Relaxed structures from a DFT study of a regular Si-O bond near the interface of SiO2 on relaxed Si0.25Ge0.75(001)

They can include metastable forms and reference structures, such as a clean host or a free molecule. Learned potentials proposed many of the starting structures, and made any amorphous part.

A reaction's end (Ge70H6O72Si66), relaxed in r2SCAN:
214
Lattice="11.2212 0 0 0 11.2212 0 0.0683 0.5976 30.4881" pbc="T T T"
O 10.542 5.563 0.058
O 11.134 0.28 0.348
Ge 1.658 7.398 0.446
O 5.379 9.279 0.416
O 3.567 11.092 0.443
Ge 6.674 1.153 0.484
Si 4.791 4.795 0.698
Si 6.68 6.357 0.707
Si 0.968 1.446 0.814
Si 10.076 10.339 0.818
Si 9.636 4.478 0.866
Si 5.881 8.351 1.679
Si 2.758 0.34 1.822
Ge 2.899 5.792 1.839
Ge 5.671 2.911 1.908
Ge 0.1 8.611 1.94
Ge 8.34 0.164 2.014
Ge 11.052 3.018 2.08
Ge 8.311 5.723 2.303
Ge 4.3 7.238 3.249
Ge 4.182 1.569 3.309
Ge 1.463 4.376 3.304
Ge 7.047 9.789 3.294
Ge 1.584 9.984 3.299
Ge 9.868 7.235 3.398
Ge 9.716 1.571 3.491
Ge 7.02 4.158 3.565
Ge 0.042 0.104 4.716
Si 2.836 2.971 4.723
Si 2.922 8.584 4.723
Ge 5.592 11.27 4.666
Ge 0.037 5.747 4.752
Ge 5.574 5.714 4.754
Si 8.481 8.577 4.791
Si 8.444 2.906 4.966
Ge 1.448 1.558 6.1
Si 4.188 4.321 6.132
Ge 7.071 7.129 6.108
Ge 1.484 7.18 6.096
Si 4.239 9.933 6.133
Si 9.863 9.941 6.133
Ge 7.006 1.447 6.16
Si 9.871 4.342 6.179
Ge 0.044 2.941 7.539
Ge 5.598 2.921 7.517
Ge 2.836 5.72 7.519
Ge 8.467 5.728 7.547
Ge 5.647 8.549 7.509
Ge 0.036 8.554 7.522
Ge 2.854 11.34 7.516
Ge 8.474 11.3 7.543
Ge 9.858 1.522 8.95
Ge 7.063 4.287 8.947
Ge 4.241 7.132 8.928
Ge 4.22 1.537 8.978
Ge 1.465 4.313 8.968
Ge 9.845 7.155 8.972
Ge 1.462 9.926 8.962
Ge 7.073 9.904 8.964
Si 8.49 2.917 10.329
Ge 5.627 5.703 10.345
Si 2.87 8.516 10.325
Si 2.861 2.947 10.372
Ge 11.243 5.696 10.354
Si 8.453 8.546 10.368
Ge 0.028 11.319 10.38
Ge 5.657 11.328 10.358
Ge 7.112 1.546 11.737
Si 4.232 4.319 11.742
Si 9.857 4.271 11.708
Ge 1.464 7.117 11.718
Ge 7.052 7.132 11.735
Si 4.259 9.877 11.672
Si 9.82 9.912 11.732
Ge 1.475 1.546 11.753
Ge 5.692 2.988 13.107
Ge 8.485 5.673 13.066
Ge 5.603 8.531 13.147
Ge 11.206 8.496 13.079
Ge 2.913 11.268 13.05
Ge 0.03 2.949 13.167
Ge 2.836 5.684 13.165
Ge 8.492 11.322 13.17
Ge 4.366 1.45 14.42
Ge 1.421 9.902 14.421
Ge 9.864 7.021 14.532
Ge 9.868 1.552 14.618
Ge 7.085 4.406 14.581
Ge 4.152 7.158 14.596
Ge 7.089 9.871 14.568
Ge 1.46 4.283 14.663
Si 2.935 2.731 15.811
Si 2.681 8.546 15.949
Si 8.529 8.469 15.9
Si 8.464 2.988 15.964
Ge 5.654 5.859 15.981
Ge 0.115 11.309 15.952
Ge 5.74 11.322 15.981
Ge 0.043 5.742 16.136
Si 4.35 4.144 17.015
Si 2.053 0.909 17.113
Si 10.318 9.467 17.097
Ge 3.739 10.366 17.064
Si 7.209 1.541 17.3
Si 0.826 7.764 17.275
Si 7.059 7.323 17.368
Ge 9.901 4.17 17.526
H 3.239 4.889 17.617
H 10.917 3.135 18.034
O 8.398 0.86 18.243
O 7.71 6.204 18.342
O 6.477 8.472 18.409
Si 5.543 2.701 18.463
H 3.945 10.018 18.534
O 9.881 9.904 18.631
O 1.855 1.126 18.761
O 0.985 7.615 18.943
O 4.433 1.595 18.973
Si 8.831 5.488 19.252
O 3.259 5.951 19.33
Si 8.976 11.044 19.342
H 3.003 6.875 19.407
Si 2.998 1.811 19.687
O 2.674 3.388 19.708
O 6.155 3.356 19.808
O 9.865 6.637 19.788
Si 6.633 9.089 19.902
O 0.799 5.211 20.026
O 7.668 10.327 19.987
Si 0.222 6.734 20.084
Si 2.372 4.876 20.173
O 9.92 0.596 20.432
O 5.17 9.579 20.426
O 8.071 4.906 20.569
Si 6.625 4.307 21.005
O 7.139 7.969 20.977
O 3.108 1.236 21.182
O 5.454 5.401 21.229
O 0.552 7.335 21.549
O 3.855 7.512 21.466
O 2.848 5.063 21.712
Si 4.404 9.011 21.745
Si 10.542 11.489 21.904
Si 4.156 5.991 21.974
O 3.171 9.975 22.117
O 0.935 11.488 22.107
O 10.051 9.978 22.175
O 6.816 3.417 22.33
Si 2.543 11.464 22.319
Si 6.941 8.003 22.59
O 5.56 8.834 22.895
O 9.916 1.286 22.985
O 6.913 6.494 23.149
Si 0.468 7.024 23.139
O 10.969 5.606 23.408
O 8.147 8.695 23.358
Si 9.639 9.219 23.528
O 4.295 5.996 23.584
O 3.038 0.72 23.787
O 1.913 7.093 23.848
Si 6.565 3.031 23.874
O 10.752 8.118 23.855
O 5.178 2.232 24.036
O 9.767 3.533 24.244
O 7.71 1.984 24.328
Si 9.324 2.002 24.306
Si 10.082 5.045 24.639
Si 3.137 6.409 24.642
O 6.58 4.41 24.743
Si 7.131 5.937 24.659
Si 4.042 1.43 24.85
O 9.564 10.207 24.769
O 8.731 5.897 24.9
O 2.658 5.085 25.415
O 9.862 1.326 25.684
O 3.178 2.518 25.662
O 6.418 6.985 25.683
O 3.791 7.471 25.662
O 4.703 11.62 25.929
O 10.945 5.083 25.995
Si 10.207 10.994 25.988
O 0.596 10.792 26.084
Si 3.187 3.937 26.411
Si 5.163 7.638 26.508
O 5.264 9.216 26.881
O 4.642 4.314 27.001
Si 4.494 10.617 27.201
O 2.891 10.409 27.346
O 9.569 10.377 27.346
Si 1.416 11.021 27.471
Si 10.728 5.048 27.585
O 2.225 3.84 27.679
O 1.346 1.376 27.78
O 9.225 5.552 27.934
O 5.07 6.777 27.878
O 10.961 3.54 28.169
Si 5.243 5.195 28.211
O 0.573 6.089 28.237
O 6.793 4.739 28.318
Si 1.198 2.849 28.402
O 0.627 10.233 28.646
O 5.007 11.213 28.636
Si 10.286 9.765 28.664
O 10.332 8.16 28.8
Si 8.068 5.403 29.049
Si 0.157 7.081 29.455
O 4.511 4.936 29.63
H 7.429 2.29 29.724
O 7.544 6.806 29.719
O 9.482 10.361 29.926
O 1.584 2.79 29.959
O 8.663 4.444 30.233
Si 5.09 11.334 30.275
H 2.734 9.019 30.412

A reaction's end (Ge70H6O72Si66), relaxed in r2SCAN:
214
Lattice="11.2212 0 0 0 11.2212 0 0.0683 0.5976 30.4881" pbc="T T T"
O 10.576 5.564 0.101
O 11.138 0.319 0.352
O 3.574 11.126 0.438
Ge 6.675 1.177 0.499
Ge 1.672 7.425 0.478
O 5.373 9.3 0.459
Si 4.798 4.821 0.709
Si 6.684 6.382 0.719
Si 0.971 1.487 0.816
Si 10.083 10.374 0.822
Si 9.638 4.494 0.889
Si 5.885 8.371 1.714
Si 2.763 0.377 1.818
Ge 5.671 2.939 1.926
Ge 2.908 5.817 1.865
Ge 8.344 0.189 2.028
Ge 0.1 8.646 1.955
Ge 11.052 3.039 2.109
Ge 8.312 5.751 2.319
Ge 4.174 1.606 3.325
Ge 1.458 4.411 3.328
Ge 4.299 7.265 3.28
Ge 7.047 9.823 3.319
Ge 1.581 10.027 3.311
Ge 9.862 7.274 3.415
Ge 9.709 1.598 3.516
Ge 7.013 4.195 3.586
Ge 0.037 0.138 4.743
Si 2.915 8.624 4.74
Ge 5.588 11.309 4.685
Si 2.829 3.009 4.751
Ge 5.569 5.748 4.787
Ge 0.031 5.788 4.772
Si 8.478 8.615 4.819
Si 8.437 2.943 4.986
Ge 1.436 1.599 6.128
Ge 1.472 7.226 6.119
Ge 7.062 7.172 6.139
Ge 6.995 1.49 6.187
Si 4.174 4.366 6.169
Si 9.86 4.385 6.199
Si 4.229 9.976 6.152
Si 9.855 9.983 6.167
Ge 2.845 0.161 7.54
Ge 5.587 2.963 7.549
Ge 5.633 8.598 7.535
Ge 0.029 2.987 7.565
Ge 2.818 5.776 7.558
Ge 8.459 5.769 7.574
Ge 0.027 8.598 7.556
Ge 8.461 11.347 7.577
Ge 4.201 1.583 9.008
Ge 9.839 1.579 8.987
Ge 7.048 4.337 8.978
Ge 1.435 4.365 9.001
Ge 4.222 7.2 8.969
Ge 9.83 7.201 9.002
Ge 1.451 9.978 8.994
Ge 7.05 9.956 8.996
Si 2.841 3.002 10.395
Si 8.467 2.973 10.376
Ge 11.211 5.744 10.401
Ge 5.608 5.757 10.369
Si 2.855 8.588 10.383
Si 8.431 8.592 10.39
Ge 5.635 11.381 10.4
Ge 11.243 11.379 10.408
Si 9.803 9.966 11.735
Ge 1.458 1.616 11.791
Ge 7.081 1.604 11.783
Si 9.814 4.331 11.775
Si 4.21 4.376 11.762
Ge 1.45 7.163 11.751
Ge 7.026 7.184 11.765
Si 4.234 9.964 11.75
Ge 8.416 5.725 13.142
Ge 11.178 8.549 13.08
Ge 2.9 11.389 13.141
Ge 11.237 3.012 13.213
Ge 5.656 3.063 13.152
Ge 2.825 5.726 13.2
Ge 5.583 8.574 13.184
Ge 8.481 11.371 13.178
Ge 1.382 9.967 14.412
Ge 9.833 7.091 14.543
Ge 4.338 1.61 14.559
Ge 9.834 1.607 14.632
Ge 4.135 7.197 14.639
Ge 7.083 9.922 14.571
Ge 1.445 4.35 14.718
Ge 6.989 4.468 14.687
Si 8.511 8.53 15.922
Si 2.655 8.613 15.913
Si 2.883 2.874 16.024
Si 8.422 3.026 15.986
Ge 0.075 11.353 15.951
Ge 5.758 11.377 15.982
Ge 11.239 5.823 16.129
Ge 5.557 5.932 16.153
Ge 3.764 10.398 17.01
Si 2.032 0.877 17.114
Si 10.305 9.515 17.109
Si 7.217 1.548 17.338
Si 0.831 7.841 17.253
Si 4.268 4.277 17.373
Si 7.071 7.398 17.43
Ge 9.901 4.214 17.484
H 10.922 3.17 17.963
O 8.424 0.896 18.279
O 7.737 6.278 18.396
Si 5.556 2.664 18.541
O 3.275 4.994 18.513
H 3.854 7.173 18.507
O 6.54 8.58 18.459
H 3.976 10.069 18.485
H 4.086 7.876 18.555
O 9.878 9.928 18.652
O 1.853 0.815 18.775
O 1.025 7.703 18.902
O 4.346 1.637 18.976
Si 8.885 5.508 19.231
Si 9.011 11.085 19.381
Si 2.917 1.58 19.73
O 0.888 5.218 19.674
Si 2.366 4.594 19.793
O 9.946 6.618 19.777
O 2.236 3.016 19.934
O 6.238 3.167 19.923
Si 0.328 6.71 19.975
Si 6.671 9.168 19.966
O 7.709 10.4 20.07
O 9.987 0.618 20.456
O 8.163 4.83 20.524
O 5.212 9.67 20.5
Si 6.718 4.263 20.991
O 5.586 5.419 21.035
O 7.168 8.008 21.004
O 3.209 0.949 21.172
O 2.988 5.126 21.174
O 3.982 7.501 21.335
O 0.674 7.176 21.478
Si 4.236 5.959 21.727
Si 4.44 8.987 21.764
Si 10.571 11.467 21.933
O 3.144 9.816 22.237
O 10.057 9.954 22.155
O 0.961 11.445 22.181
O 6.851 3.504 22.398
Si 2.568 11.331 22.382
Si 6.96 7.985 22.615
O 5.576 8.799 22.934
O 9.921 1.248 23.016
Si 0.532 6.919 23.064
O 6.896 6.468 23.158
O 4.245 5.776 23.335
O 11.036 5.506 23.378
O 8.186 8.642 23.387
Si 9.693 9.15 23.496
O 10.806 8.029 23.735
O 3.1 0.658 23.81
O 1.967 6.99 23.783
Si 6.58 3.055 23.92
O 5.194 2.249 24.074
O 7.725 1.998 24.344
Si 9.338 1.965 24.339
O 9.844 3.476 24.329
Si 3.228 6.288 24.492
Si 10.148 5.009 24.635
Si 7.191 5.928 24.665
O 6.602 4.42 24.814
O 8.794 5.869 24.833
O 9.681 10.102 24.765
Si 4.084 1.389 24.873
O 2.785 5.012 25.361
O 3.952 7.379 25.433
O 9.832 1.244 25.705
O 3.182 2.434 25.703
O 6.544 6.995 25.713
O 4.767 11.584 25.943
O 10.987 5.135 26.003
Si 10.239 10.929 25.994
O 0.631 10.793 26.111
Si 3.219 3.874 26.413
Si 5.203 7.594 26.438
O 5.229 9.161 26.865
O 4.665 4.189 27.058
Si 4.519 10.587 27.212
O 9.59 10.309 27.344
O 2.912 10.436 27.374
Si 1.432 11.034 27.505
O 2.198 3.852 27.639
Si 10.739 5.082 27.591
O 1.335 1.384 27.825
O 5.014 6.712 27.784
O 9.234 5.588 27.936
O 10.949 3.564 28.161
Si 5.245 5.16 28.207
O 6.807 4.758 28.326
O 0.585 6.104 28.268
Si 1.185 2.874 28.403
O 5.048 11.171 28.649
Si 10.3 9.759 28.689
O 0.641 10.229 28.669
O 10.337 8.16 28.866
Si 8.076 5.435 29.053
Si 0.179 7.087 29.497
O 4.523 4.961 29.641
H 7.43 2.323 29.743
O 7.538 6.835 29.724
O 9.491 10.398 29.928
O 1.57 2.85 29.964
O 8.673 4.48 30.24
Si 5.101 11.343 30.286
H 2.745 9.045 30.438

A reaction's end (Ge70H6O72Si66), relaxed in r2SCAN:
214
Lattice="11.2212 0 0 0 11.2212 0 0.0683 0.5976 30.4881" pbc="T T T"
O 10.568 5.571 0.094
O 11.135 0.303 0.356
O 3.573 11.122 0.423
Ge 6.676 1.16 0.477
Ge 1.671 7.426 0.474
O 5.369 9.294 0.463
Si 4.8 4.82 0.706
Si 6.681 6.386 0.721
Si 0.971 1.48 0.782
Si 10.084 10.364 0.847
Si 9.627 4.497 0.871
Si 5.889 8.372 1.72
Si 2.768 0.381 1.803
Ge 5.682 2.931 1.911
Ge 2.914 5.821 1.865
Ge 8.343 0.191 2.033
Ge 0.114 8.642 1.969
Ge 11.059 3.04 2.079
Ge 8.318 5.753 2.313
Ge 4.187 1.602 3.316
Ge 1.466 4.405 3.318
Ge 4.31 7.265 3.285
Ge 7.057 9.82 3.325
Ge 1.601 10.03 3.312
Ge 9.875 7.266 3.42
Ge 9.727 1.603 3.507
Ge 7.028 4.189 3.577
Ge 0.057 0.143 4.74
Si 2.848 3.009 4.744
Si 2.936 8.63 4.748
Ge 5.601 11.31 4.689
Ge 5.591 5.746 4.784
Ge 0.049 5.783 4.775
Si 8.497 8.614 4.822
Si 8.459 2.947 4.984
Ge 1.462 1.6 6.129
Ge 1.496 7.223 6.122
Ge 7.086 7.168 6.142
Ge 7.02 1.491 6.187
Si 4.202 4.364 6.165
Si 9.883 4.383 6.207
Si 4.253 9.978 6.164
Si 9.881 9.982 6.167
Ge 5.665 8.598 7.543
Ge 2.872 0.167 7.552
Ge 0.061 2.989 7.571
Ge 5.616 2.966 7.553
Ge 2.856 5.775 7.557
Ge 8.487 5.773 7.583
Ge 0.058 8.6 7.561
Ge 8.493 11.35 7.577
Ge 4.235 1.589 9.02
Ge 9.878 1.574 8.991
Ge 7.084 4.335 8.989
Ge 1.483 4.362 9.002
Ge 4.256 7.199 8.976
Ge 9.866 7.202 9.013
Ge 1.484 9.978 9.006
Ge 7.091 9.955 9.002
Si 2.872 2.998 10.42
Si 8.519 2.974 10.381
Ge 0.052 5.75 10.397
Ge 5.643 5.757 10.379
Si 2.898 8.595 10.394
Si 8.476 8.6 10.409
Ge 0.054 11.377 10.426
Ge 5.68 11.387 10.402
Ge 1.492 1.599 11.823
Ge 7.135 1.602 11.786
Si 9.9 4.325 11.763
Si 4.243 4.382 11.779
Ge 1.49 7.177 11.766
Ge 7.07 7.184 11.769
Si 4.284 9.974 11.756
Si 9.845 9.972 11.774
Ge 5.708 3.059 13.139
Ge 8.516 5.732 13.097
Ge 11.239 8.566 13.125
Ge 2.861 5.748 13.22
Ge 5.636 8.592 13.19
Ge 2.95 11.376 13.171
Ge 8.523 11.381 13.22
Ge 0.052 2.994 13.254
Ge 1.45 9.957 14.493
Ge 4.391 1.616 14.556
Ge 7.115 4.46 14.597
Ge 9.871 7.103 14.56
Ge 4.183 7.231 14.643
Ge 7.133 9.918 14.613
Ge 9.869 1.6 14.712
Ge 1.498 4.347 14.734
Si 3.015 2.939 16.029
Si 8.396 3.016 16.039
Ge 5.755 5.974 15.982
Si 8.593 8.549 15.98
Si 2.705 8.588 16.029
Ge 0.168 11.374 16.029
Ge 5.758 11.356 16.003
Ge 11.231 5.784 16.137
Ge 3.77 10.435 17.109
Si 2.115 1.009 17.174
Si 4.514 4.399 17.229
Si 10.4 9.511 17.19
Si 7.146 1.529 17.388
Si 7.09 7.424 17.433
Si 0.873 7.73 17.352
Ge 9.829 4.244 17.548
H 1.801 4.904 17.919
H 10.776 3.159 18.066
H 3.818 5.356 18.131
O 8.37 0.876 18.316
O 7.641 6.276 18.442
O 1.844 4.12 18.476
O 6.475 8.574 18.459
Si 5.566 2.798 18.596
H 4.016 10.151 18.589
O 9.915 9.951 18.703
O 1.868 1.097 18.813
O 1.098 7.341 18.971
O 4.228 2.135 19.27
Si 8.845 5.606 19.284
Si 8.991 11.078 19.413
O 9.848 6.819 19.733
O 6.534 3.246 19.817
Si 2.838 1.703 19.959
Si 6.637 9.145 19.974
Si 1.803 4.355 20.08
O 7.709 10.346 20.085
Si 0.181 6.728 20.172
O 0.433 5.133 20.414
O 9.951 0.612 20.503
O 5.205 9.689 20.537
O 1.977 2.881 20.689
O 8.213 4.989 20.657
O 2.995 5.25 20.654
Si 6.779 4.308 20.997
O 5.559 5.363 20.961
O 7.115 7.964 21.002
O 3.258 0.718 21.147
O 4.005 7.496 21.245
Si 4.159 5.921 21.515
O 0.504 7.452 21.578
Si 4.427 8.957 21.771
Si 10.556 11.452 21.97
O 9.986 9.966 22.235
O 0.95 11.373 22.178
O 3.106 9.699 22.312
O 6.827 3.5 22.381
Si 2.553 11.225 22.401
Si 6.917 7.926 22.613
O 5.556 8.766 22.946
O 9.963 1.257 23.058
O 4.008 5.621 23.103
O 6.777 6.416 23.169
Si 0.454 7.058 23.151
O 10.951 5.631 23.375
O 8.178 8.512 23.387
Si 9.61 9.177 23.581
O 3.082 0.604 23.809
O 1.919 7.014 23.796
Si 6.555 3.04 23.899
O 10.795 8.152 23.937
O 5.199 2.179 24.031
O 7.746 2.044 24.338
O 9.911 3.49 24.317
Si 9.357 1.996 24.356
Si 3.19 6.218 24.374
Si 10.122 5.037 24.627
Si 7.129 5.892 24.67
Si 4.081 1.346 24.85
O 6.504 4.396 24.809
O 8.725 5.814 24.824
O 9.443 10.164 24.818
O 2.793 4.972 25.306
O 4.026 7.281 25.255
O 9.809 1.284 25.744
O 3.186 2.403 25.67
O 6.555 6.971 25.743
O 4.768 11.555 25.929
O 10.963 5.195 25.99
Si 10.133 10.946 26.019
O 0.525 10.735 26.079
Si 3.204 3.844 26.376
Si 5.161 7.547 26.376
O 5.131 9.111 26.81
O 4.633 4.138 27.068
Si 4.467 10.553 27.18
O 2.852 10.45 27.305
O 9.521 10.342 27.392
Si 1.364 11.024 27.446
O 2.149 3.834 27.574
Si 10.717 5.108 27.577
O 1.247 1.381 27.732
O 4.908 6.675 27.719
O 9.213 5.617 27.926
O 10.909 3.582 28.132
Si 5.204 5.148 28.188
Si 1.135 2.862 28.344
O 6.78 4.792 28.301
O 0.577 6.11 28.265
O 5.001 11.106 28.63
Si 10.272 9.764 28.704
O 0.61 10.242 28.651
O 10.327 8.163 28.857
Si 8.052 5.458 29.036
Si 0.172 7.095 29.492
O 4.512 4.966 29.639
H 7.445 2.309 29.729
O 7.518 6.855 29.716
O 1.546 2.805 29.899
O 9.48 10.373 29.966
O 8.651 4.498 30.221
Si 5.09 11.321 30.262
H 2.74 9.048 30.429

A reaction's end (Ge70H6O72Si66), relaxed in HSE06:
214
Lattice="11.2212 0 0 0 11.2212 0 0.0683 0.5976 30.4881" pbc="T T T"
O 10.552 5.561 0.103
O 11.127 0.294 0.359
O 3.575 11.1 0.442
Ge 6.668 1.155 0.487
Ge 1.659 7.403 0.475
O 5.368 9.278 0.451
Si 4.791 4.81 0.715
Si 6.676 6.362 0.729
Si 0.961 1.464 0.798
Si 10.075 10.348 0.82
Si 9.626 4.483 0.889
Si 5.874 8.354 1.709
Si 2.754 0.361 1.807
Ge 5.664 2.917 1.915
Ge 2.898 5.801 1.865
Ge 8.333 0.17 2.019
Ge 0.094 8.625 1.955
Ge 11.049 3.022 2.096
Ge 8.304 5.735 2.326
Ge 4.163 1.592 3.317
Ge 1.452 4.391 3.324
Ge 4.289 7.253 3.274
Ge 7.04 9.803 3.313
Ge 1.574 10.013 3.304
Ge 9.855 7.26 3.416
Ge 9.7 1.582 3.503
Ge 7.001 4.171 3.58
Ge 0.028 0.123 4.731
Si 2.821 2.993 4.746
Si 2.908 8.612 4.734
Ge 5.577 11.291 4.672
Ge 5.559 5.732 4.775
Ge 0.023 5.769 4.766
Si 8.469 8.599 4.816
Si 8.43 2.924 4.978
Ge 1.427 1.582 6.119
Ge 1.465 7.212 6.11
Ge 7.053 7.153 6.129
Si 4.221 9.962 6.143
Ge 6.985 1.471 6.175
Si 4.166 4.351 6.159
Si 9.851 4.367 6.189
Si 9.847 9.969 6.157
Ge 5.579 2.948 7.536
Ge 2.811 5.76 7.548
Ge 0.018 8.583 7.544
Ge 5.624 8.582 7.523
Ge 2.837 11.367 7.53
Ge 0.02 2.971 7.554
Ge 8.45 5.752 7.563
Ge 8.453 11.331 7.566
Ge 4.192 1.569 8.997
Ge 9.831 1.564 8.976
Ge 1.427 4.349 8.99
Ge 7.04 4.321 8.968
Ge 4.213 7.186 8.958
Ge 9.82 7.186 8.99
Ge 7.042 9.939 8.984
Ge 1.444 9.962 8.984
Si 2.833 2.987 10.385
Si 8.46 2.958 10.364
Ge 5.6 5.742 10.357
Ge 11.203 5.729 10.389
Si 2.847 8.574 10.372
Si 8.422 8.576 10.379
Ge 5.627 11.365 10.386
Ge 11.235 11.365 10.396
Si 4.202 4.362 11.748
Ge 1.442 7.148 11.738
Si 4.226 9.948 11.736
Si 9.795 9.951 11.72
Ge 1.45 1.601 11.78
Ge 7.072 1.589 11.769
Si 9.805 4.318 11.76
Ge 7.016 7.169 11.754
Ge 5.648 3.049 13.136
Ge 8.408 5.71 13.129
Ge 11.169 8.535 13.066
Ge 2.894 11.372 13.128
Ge 11.227 3 13.198
Ge 2.818 5.713 13.186
Ge 5.572 8.561 13.173
Ge 8.473 11.355 13.161
Ge 1.375 9.951 14.398
Ge 4.331 1.595 14.544
Ge 9.823 7.08 14.529
Ge 9.824 1.593 14.615
Ge 4.122 7.185 14.629
Ge 7.076 9.909 14.556
Ge 1.435 4.34 14.702
Ge 6.98 4.451 14.672
Si 8.502 8.519 15.908
Si 2.64 8.599 15.905
Ge 0.071 11.343 15.926
Si 2.875 2.862 16
Si 8.414 3.009 15.972
Ge 5.75 11.366 15.966
Ge 11.227 5.811 16.11
Ge 5.552 5.916 16.135
Ge 3.753 10.39 16.991
Si 2.027 0.872 17.089
Si 10.298 9.51 17.086
Si 0.811 7.829 17.24
Si 7.206 1.538 17.327
Si 4.257 4.26 17.349
Si 7.068 7.378 17.414
Ge 9.902 4.193 17.463
H 10.923 3.146 17.937
O 8.401 0.894 18.283
O 7.75 6.258 18.363
O 6.532 8.548 18.45
Si 5.536 2.651 18.519
O 3.267 4.977 18.485
H 3.826 7.161 18.458
H 4.058 7.865 18.513
H 3.962 10.058 18.468
O 9.874 9.938 18.622
O 1.838 0.826 18.746
O 4.328 1.621 18.94
O 0.992 7.684 18.887
Si 8.879 5.477 19.21
Si 9.002 11.076 19.368
Si 2.907 1.572 19.706
O 0.887 5.202 19.651
Si 2.366 4.586 19.771
O 9.935 6.576 19.778
O 2.245 3.011 19.928
O 6.196 3.155 19.907
Si 6.666 9.147 19.949
Si 0.314 6.684 19.964
O 7.709 10.372 20.047
O 9.973 0.601 20.451
O 8.142 4.791 20.486
O 5.211 9.66 20.477
Si 6.701 4.236 20.972
O 5.583 5.399 21.044
O 7.155 7.997 20.995
O 3.199 0.936 21.143
O 2.988 5.132 21.142
O 3.996 7.496 21.324
O 0.661 7.142 21.468
Si 4.232 5.953 21.716
Si 4.442 8.986 21.745
Si 10.571 11.461 21.924
O 3.146 9.813 22.213
O 10.063 9.952 22.16
O 0.96 11.44 22.162
O 6.85 3.47 22.371
Si 2.566 11.325 22.359
Si 6.95 7.986 22.603
O 5.575 8.812 22.916
O 9.93 1.242 23.009
Si 0.514 6.897 23.053
O 6.877 6.475 23.154
O 4.215 5.769 23.321
O 11.015 5.49 23.374
O 8.179 8.641 23.364
Si 9.685 9.138 23.487
O 10.788 8.009 23.715
O 3.099 0.65 23.786
O 1.942 6.97 23.783
Si 6.58 3.032 23.895
O 5.211 2.202 24.051
Si 9.348 1.95 24.335
O 7.739 2.001 24.332
O 9.876 3.45 24.35
Si 3.208 6.275 24.484
Si 10.136 4.993 24.633
Si 7.167 5.91 24.647
O 6.571 4.404 24.776
O 8.766 5.827 24.815
O 9.664 10.066 24.771
Si 4.088 1.368 24.853
O 2.784 4.999 25.358
O 3.937 7.364 25.422
O 9.82 1.21 25.695
O 3.203 2.431 25.675
O 6.524 6.968 25.703
O 4.748 11.561 25.932
O 10.962 5.154 26.003
Si 10.224 10.899 25.991
O 0.614 10.757 26.102
Si 3.218 3.859 26.403
Si 5.188 7.575 26.426
O 5.214 9.142 26.851
O 4.651 4.178 27.07
Si 4.504 10.565 27.201
O 9.578 10.292 27.345
O 2.899 10.415 27.363
Si 1.419 11.008 27.489
O 2.186 3.818 27.616
Si 10.721 5.065 27.587
O 1.319 1.359 27.792
O 5.002 6.699 27.773
O 9.219 5.566 27.947
O 10.936 3.54 28.127
Si 5.232 5.154 28.211
O 6.792 4.748 28.336
O 0.57 6.072 28.278
Si 1.167 2.846 28.373
O 5.031 11.143 28.64
Si 10.295 9.739 28.683
O 0.632 10.213 28.659
O 10.338 8.142 28.849
Si 8.062 5.419 29.062
Si 0.164 7.066 29.494
O 4.513 4.969 29.645
H 7.423 2.303 29.73
O 7.525 6.815 29.735
O 1.542 2.814 29.934
O 9.491 10.369 29.926
O 8.66 4.464 30.245
Si 5.092 11.317 30.277
H 2.732 9.019 30.426
